First-principles data

Task: estimate the r2SCAN result for La₆SeSO₆ (space group #146).
Answer: formation energy per atom -3.4 eV/atom

Task: estimate the HSE06+D3(BJ) result for Sn₂GeS₃Se₃ (space group #156).
Answer: computed widest gap in the density of states around E_F 0.878 eV and computed HOMO-LUMO gap 0.878 eV